First-principles data

cubic Bi (Im-3m), at 0.5 GPa by PBE => density of states at the Fermi level 0.681 states/eV per atom, average vF 13.28 10⁵ m/s
Cu (Fm-3m), +3% uniaxial strain along [111] by PBE+rVV10L => density of states at the Fermi level 0.304 states/eV per atom, average vF 10.87 10⁵ m/s, E_strain 5.987 meV per atom, σ (uniaxial, tension positive) 5.354 GPa
LuSe (F-43m) by r²SCAN => density of states at the Fermi level 0.468 states/eV per atom, average vF 6.444 10⁵ m/s
orthorhombic barium rubidium iron arsenide (BaRbFe4As4) (Cmmm), no spin by r²SCAN => density of states at the Fermi level 0.827 states/eV per atom
cubic Ta-Zn compound TaZn2 (Fd-3m), on the lattice of HfZn2 by PBE => density of states at the Fermi level 0.468 states/eV per atom, Hill shear modulus 64.08 GPa, Young's modulus (Voigt–Reuss–Hill average) 156.2 GPa, second-order elastic constant C11 188.3 GPa, second-order elastic constant C12 44.80 GPa, second-order elastic constant C44 59.42 GPa
orthorhombic Pt2GeSi (Pmn21), +2% biaxial strain in the (010) plane by PBEsol => density of states at the Fermi level 0.247 states/eV per atom, E_strain 8.800 meV per atom, average in-plane stress (tensile positive) 4.220 GPa
monoclinic TiNbGeSi3 (C2), +1% uniaxial strain along [100], other dimensions held by PBE => density of states at the Fermi level 0.252 states/eV per atom
rhombohedral tantalum chromium carbide (Ta2CrC2) (R-3m) by PW91 => density of states at the Fermi level 0.534 states/eV per atom, spin polarization ratio near the Fermi energy 57.88 %, maximum site-projected spin moment 1.448 μB
hexagonal Rh-Co compound RhCo (P-6m2), +0.5% biaxial strain in the (11-20) plane by PBE => density of states at the Fermi level 1.013 states/eV per atom, average vF 3.773 10⁵ m/s, spin polarization ratio near the Fermi energy -31.42 %, maximum site-projected spin moment 1.966 μB, E_strain 0.827 meV per atom, average in-plane stress (tensile positive) 2.163 GPa
orthorhombic Au-Ag-Hg compound AuAgHg2 (Pmm2), -2.25% biaxial strain in the (001) plane by vdW-DF-cx => density of states at the Fermi level 0.324 states/eV per atom
orthorhombic Ti-Ta compound TiTa (Cmmm), +1% biaxial strain in the (010) plane, other dimensions held by PBE => density of states at the Fermi level 1.896 states/eV per atom, average vF 3.350 10⁵ m/s, E_strain 3.157 meV per atom, average in-plane stress (tensile positive) 3.104 GPa
SrHfBi2Sb4 (P4/mmm) by r²SCAN => density of states at the Fermi level 0.690 states/eV per atom
tetragonal Pd-Pb-Bi compound PdPbBi (I4mm), +1.5% biaxial strain in the (001) plane, other dimensions held by LDA (VWN) => density of states at the Fermi level 0.445 states/eV per atom, average vF 8.343 10⁵ m/s
rhombohedral lithium vanadium selenide (LiVSe2) (R-3m), at 4 GPa by PBEsol => density of states at the Fermi level 1.344 states/eV per atom, average vF 0.910 10⁵ m/s, spin polarization ratio near the Fermi energy 98.99 %, maximum site-projected spin moment 1.810 μB
orthorhombic Pd-Au-Sn compound PdAuSn8 (C222) by PBE (remark: doubtful) => density of states at the Fermi level 0.445 states/eV per atom
orthorhombic cobalt silicide (CoSi) (Pmmn) by PBEsol => density of states at the Fermi level 0.722 states/eV per atom, average vF 2.658 10⁵ m/s, spin polarization ratio near the Fermi energy 18.26 %, maximum site-projected spin moment 0.355 μB
monoclinic zirconium hafnium hydride (ZrHfH4) (C2/m) by PBE => density of states at the Fermi level 0.185 states/eV per atom
HfVN2 (P-3m1) by PBE => density of states at the Fermi level 0.457 states/eV per atom, average vF 3.281 10⁵ m/s, spin polarization ratio near the Fermi energy 16.51 %, maximum site-projected spin moment 0.963 μB
orthorhombic W-Mo compound WMo (Cmmm) by r²SCAN => density of states at the Fermi level 0.463 states/eV per atom, average vF 8.534 10⁵ m/s
Ag4PdNiSn2 (P-4m2) by PBE (remark: doubtful) => density of states at the Fermi level 0.450 states/eV per atom
orthorhombic titanium tantalum germanide (TiTaGe2) (Amm2) by PBEsol => density of states at the Fermi level 0.440 states/eV per atom, average vF 6.310 10⁵ m/s, Hill shear modulus 47.68 GPa, Young's modulus (Voigt–Reuss–Hill average) 129.9 GPa, ν_VRH 0.362, longitudinal wave velocity of the polycrystalline aggregate 4.782 km s⁻¹
rhombohedral scandium niobium carbide (ScNbC2) (R-3m), +0.5% biaxial strain in the (0001) plane by AM05 => density of states at the Fermi level 0.164 states/eV per atom, average vF 5.314 10⁵ m/s
trigonal V-Mn compound VMn2 (P-3m1) by revTPSS => density of states at the Fermi level 1.174 states/eV per atom, average vF 3.297 10⁵ m/s
Ti4In2NO (P-3m1) by r²SCAN => density of states at the Fermi level 0.620 states/eV per atom